When the Fe<sub>Ga</sub>–As<sub>N</sub> center in wurtzite GaN (P6<sub>3</sub>mc) (charge 0, spin 5/2, about C3v symmetry, nucleus: Ga with 3 N at 1.93 to 1.94 Å and 1 As at 2.27 Å, 3.8 Å from the atom with the most spin, mean of 3 alike) is calculated with r²SCAN on HSE06 geometries, the C<sub>Q</sub>(⁶⁹Ga) is 4.98 MHz and the site spin magnetisation (Voronoi-cell integration) is 0.026 electrons. We ran r²SCAN on HSE06 geometries on the Mg<sub>Ga</sub>–F<sub>O</sub> center in beta-Ga<sub>2</sub>O<sub>3</sub> (charge +1, spin 1/2, on the O site with 3 Ga at a mean 1.91 Å and the Ga site with 6 O at a mean 2.00 Å, about C1 symmetry, nucleus: Ga with 4 O at 1.80 to 1.92 Å, 1.92 Å from the atom with the most spin) and found that its C<sub>Q</sub>(⁶⁹Ga) is 29.3 MHz and its site spin magnetisation (Voronoi-cell integration) is -0.006 electrons.